DFT results

GeTeSe glass (atomic ratio Ge:Te:Se = 24:14:62) / r2SCAN+rVV10 (remark: a learned potential made the glass) / harmonic c_V at 500 K 0.290 kJ/(kg K) / harmonic c_V at 600 K 0.292 kJ/(kg K)
InAgTe glass (atomic ratio In:Ag:Te = 18:14:68) / r2SCAN+rVV10 (remark: a learned potential made the glass) / harmonic c_V at 500 K 0.202 kJ/(kg K) / harmonic c_V at 600 K 0.203 kJ/(kg K)